{"formula": "zinc blende GaN with Gd on 8.33% of the cation sites", "case": "stress-free, one quasi-random Ga44Gd4N48 cell", "xc": "r2SCAN+rVV10", "Ga effective coordination number": 4.0, "mean Ga bond length [Å]": 1.953, "Gd effective coordination number": 4.0, "mean Gd bond length [Å]": 2.226, "N effective coordination number": 3.9, "mean N bond length [Å]": 1.961}
{"formula": "Ga/Ta co-doped tetragonal Hf0.5Zr0.5O2 (P42/nmc) with 6.25% Ga and 6.25% Ta on the cation sites", "case": "stress-free, one quasi-random Hf14Zr14Ga2Ta2O64 cell", "xc": "r2SCAN+rVV10", "remark": "the tetragonal cell is distorted, and is tetragonal only on average", "Ga effective coordination number": 4.0, "mean Ga bond length [Å]": 1.877, "Hf effective coordination number": 6.3, "mean Hf bond length [Å]": 2.122, "Zr effective coordination number": 6.4, "mean Zr bond length [Å]": 2.135}
{"formula": "layered hexagonal (held flat) GaN with compensating vacancies on 2.08% of the cation sites and compensating vacancies on 2.08% of the N sites", "case": "stress-free, Ga47N47 cell", "xc": "r2SCAN+rVV10", "Ga effective coordination number": 3.6, "mean Ga bond length [Å]": 1.940, "N effective coordination number": 3.6, "mean N bond length [Å]": 1.941}
{"formula": "zinc blende GaN co-doped with 25% Ca and 12.5% Ta on the cation sites", "case": "stress-free, one quasi-random Ga30Ca12Ta6N48 cell", "xc": "r2SCAN+rVV10", "Ga effective coordination number": 3.8, "mean Ga bond length [Å]": 1.959, "Ta effective coordination number": 3.8, "mean Ta bond length [Å]": 1.946, "Ca effective coordination number": 3.9, "mean Ca bond length [Å]": 2.295}
{"formula": "lanthanum-doped wurtzite GaN (33.3% of cation sites)", "case": "(0001) film at -3% biaxial strain, one quasi-random Ga32La16N48 cell", "xc": "r2SCAN+rVV10", "Ga effective coordination number": 3.8, "mean Ga bond length [Å]": 1.957, "La effective coordination number": 4.1, "mean La bond length [Å]": 2.381, "N effective coordination number": 3.1, "mean N bond length [Å]": 1.995}
{"formula": "(Ga, Mo) co-doped anatase TiO2 (2 Ga_Ti + 1 Mo_Ti in 8 f.u.)", "case": "lowest arrangement found, stress-free, space group Cm", "xc": "r2SCAN+rVV10", "remark": "not checked against measurements", "effective coordination number (ECoN) of Ga": 5.9, "maximum atomic displacement of Ga relative to its ideal position [Å]": 0.05, "mean molybdenum–ligand distance [Å]": 1.901, "min. Mo bond length [Å]": 1.865, "effective coordination number (ECoN) of Mo": 5.9, "maximum atomic displacement of Mo relative to its ideal position [Å]": 0.02}
{"formula": "P21/c ZrO2 with 6.25% of the cations replaced by Ga, charge-balanced by O vacancies at 1.56% site concentration", "case": "clamped to the polar phase's (001) plane at 0% biaxial strain, in its own lowest orientation, one quasi-random Zr30Ga2O63 cell", "xc": "r2SCAN+rVV10", "Ga effective coordination number": 5.2, "mean Ga bond length [Å]": 1.990, "Zr effective coordination number": 6.6, "mean Zr bond length [Å]": 2.135, "O effective coordination number": 3.4, "mean O bond length [Å]": 2.127}
{"formula": "gadolinium-doped wurtzite GaN (33.3% of cation sites)", "case": "(0001) film at -1% biaxial strain, one quasi-random Ga32Gd16N48 cell", "xc": "r2SCAN+rVV10", "Ga effective coordination number": 3.9, "mean Ga bond length [Å]": 1.968, "Gd effective coordination number": 4.0, "mean Gd bond length [Å]": 2.255, "N effective coordination number": 3.5, "mean N bond length [Å]": 2.015}